Fe₂BiLaO₆ (R3), ferromagnetic configuration by PBEsol → net spin moment 0.60 μ_B/atom
Cr2ZrCN2 (I4mm), -3.6% biaxial strain in the (001) plane, other dimensions held by r2SCAN → net spin moment 0.84 μ_B/atom
Fe₂OSe (R3̄m) by vdW-DF (remark: not the ground state) → net spin moment 1.82 μ_B/atom
CoAgSnSb (Pmn21) by PBE → net spin moment 0.16 μ_B/atom
VMnAs₂ (P3̄m1) by PBEsol → net spin moment 0.70 μ_B/atom
AlIrFe₂ (P4/mmm) by PBEsol → net spin moment 1.00 μ_B/atom
LiVSSe (Cm) by RPBE → net spin moment 0.00 μ_B/atom
FeCo (Cmmm), uniaxial [100] strain of +4.5%, laterally clamped by PBE → net spin moment 2.20 μ_B/atom [measured: unstrained FeCo (Pm-3m): saturation moment per atom = 2.4 μB (nearly complete atomic order)]
NiClI, nanosheet by rSCAN → net spin moment 0.67 μ_B/atom
YCeAg₂Se₄ (C2/m), cell parameters taken from Na₂CeYSe₄ by PBEsol → net spin moment 0.12 μ_B/atom
Ga₁₀Os₂Eu (Cmcm) by PBE+U → net spin moment 0.00 μ_B/atom
B27 FeB, -2% equibiaxial strain in (001) by revPBE → net spin moment 0.61 μ_B/atom [measured: unstrained FeB (FeB type, Pnma): saturation moment per atom = 0.56 μB (bulk magnetic measurements)]